Calculated properties

The reaction AsH3(g) + Cl* → AsH2* + HCl(g) (exchange with a surface group; the molecule's H atom bonds to the surface group's Cl atom, and the rest of the molecule stays on the surface) at a surface Ga atom on mixed-dimer GaP(001)-(2×4) surface, otherwise clean (an adjacent phosphorus terminated by hydrogen, lateral cell area 2.36 nm²) was studied in r2SCAN+rVV10, where its zero-point correction to the barrier height measured from the adsorbed reactants equals -0.06 eV, its ZPE(TS) − ZPE(separated reactants) equals -0.02 eV and its ΔE_ZPE of reaction, separated products minus separated reactants equals -0.02 eV.

Within r2SCAN+rVV10, the reaction Ta(NMe2)5 → Ta(NMe2)4* + NMe2* (dissociative adsorption) on clean Rh(111) (0.99 nm² surface cell) (remark: crowded by its periodic images; r2SCAN+rVV10's magnetism here may be an artefact) is found to have a ΔZPE‡ (transition state minus adsorbed state) of -0.03 eV and a ZPE correction to the apparent activation barrier, measured from the separated reactants of -0.06 eV.

Within r2SCAN+rVV10, the etch step *CoF + *F → CoF2(g) (the Co is an adatom, and takes F from the terrace) on Co(0001) with 1.2 F/nm² on the terrace (0.84 nm² surface cell) is found to have a zero-point energy correction to the activation barrier, measured from the initial state of the path of -0.02 eV.

The reaction SiH4 → SiH3* + H* (dissociative adsorption) on clean Re(0001) (1.05 nm² surface cell) was studied in r2SCAN+rVV10, where its ΔZPE‡ (transition state minus adsorbed state) equals -0.05 eV, its ZPE correction to the apparent activation barrier, measured from the separated reactants equals -0.05 eV, its zero-point vibrational energy (ZPVE) correction to the adsorption energy of the reactant before it reacts equals -0.01 eV and its zero-point correction to ΔE_rxn, from the separated reactants to the product equals 0.00 eV.

Within r2SCAN+rVV10, the reaction H2(g) + CH3* → H* + CH4(g) (exchange with a surface group; the molecule's H atom bonds to the surface group's C atom, and the rest of the molecule stays on the surface) at a surface In atom on otherwise clean (11-20)-oriented InN surface (co-adsorbed H on an adjacent N, slab supercell with 1.40 nm² surface area per side) is found to have a ΔZPE‡ (transition state minus adsorbed state) of -0.04 eV, a ZPE correction to the apparent activation barrier, measured from the separated reactants of 0.05 eV, a zero-point vibrational energy (ZPVE) correction to the adsorption energy of the reactant before it reacts of 0.09 eV and a ZPE contribution to the overall reaction energy, with reactants and products both at infinite separation of 0.14 eV.

The reaction Zn-O-H* + LaCp3 → Zn-O-La(C5H5)2* + CpH (next cycle's ligand exchange; following O-H* + ZnMe2 → O-ZnMe* + CH4 and then O-ZnMe* + H2O → O-Zn(OH)* + CH4; the grafted Zn is bonded to one O and one OH of the surface) on α-cristobalite SiO2(101) with a single-silanol density of 4.9 nm⁻² (1.63 nm² supercell) was studied in r2SCAN+rVV10 (remark: other bonds change too), where its zero-point correction to the barrier height measured from the adsorbed reactants equals -0.15 eV, its ZPE(TS) − ZPE(separated reactants) equals -0.09 eV and its ΔE_ZPE of reaction, separated products minus separated reactants equals 0.00 eV.

Within r2SCAN+rVV10, the reaction H2S(g) → SH* + H* (dissociative adsorption; SH goes to the In atom and H to the As atom) at two bonded surface atoms (bare In and bare As) on clean (110) face of InAs (1.57 nm² surface cell) is found to have a ΔZPE‡ (transition state minus adsorbed state) of -0.09 eV, a ZPE correction to the apparent activation barrier, measured from the separated reactants of -0.03 eV, a zero-point vibrational energy (ZPVE) correction to the adsorption energy of the reactant before it reacts of 0.06 eV and a zero-point correction to ΔE_rxn, from the separated reactants to the product of 0.03 eV.

Within r2SCAN+rVV10, the etch step (*O)Si(OH)3 + H2O(g) + H2O(g) → *OH + H2O(g) + Si(OH)4(g) (H2O breaking the last Si-O back bond, with a second H2O as the proton's relay; once the site has reacted with 2 H2O) on amorphous Si2N2O with 1.7 NH2, 3.4 OH and 3.4 NH per nm² (at the Si that starts bonded to O at 1.62, O at 1.63, O at 1.63 and O at 1.68 Å, whose 1.68 Å bond breaks, 1.18 nm² cell) (remark: one patch of a glass that a learned potential made; one site of one small amorphous model; the saddle covers only a later part of the step; the surface is metastable, as it has a lower form) is found to have a ΔZPE‡ (relative to the adsorbed state) of -0.02 eV and a change in zero-point energy from the separated reactants to the transition state of 0.18 eV.